Computed values

crystal; symmetry; system; method; ¹⁴N nuclear quadrupole coupling constant [MHz]; site spin magnetisation (Voronoi-cell integration) [electrons]
beta-trisilicon tetranitride; P63/m, #176; vacancy–oxygen complex (Va_N–O_N), charge -1, spin 1/2, on the N site with 3 Si at a mean 1.73 Å and the N site with 3 Si at a mean 1.74 Å, about Cs symmetry, nucleus: N with 3 Si at 1.72 to 1.90 Å, 1.9 Å from the atom with the most spin, mean of 2 alike; r²SCAN on HSE06 geometries; -2.24; 0.043